We ran r²SCAN+D3(BJ) on ScCl2Br (#12) and found that its volume per atom is 27.3 Å3/atom.
When SnAl2ZnAs4 (#121) is calculated with DFT (r2SCAN), the volume per atom is 24.0 Å3/atom.